First-principles data

Compound, Space group, System, Functional, Computed smallest direct gap [eV]
Pb3SnS4, R-3m, pressure: 2 GPa, GW (G₀W₀@r2SCAN), 0.399
GaB2P2Sb, P3m1, -, LDA, 0.595